Task: estimate the r²SCAN+rVV10+SOC result for the (100) Ag2AuIn surface (I-4m2, #119) (6.3 Å thick).
Answer: density of electronic states g(E) within roughly 0.2 eV on either side of the Fermi level 0.314 states/eV per atom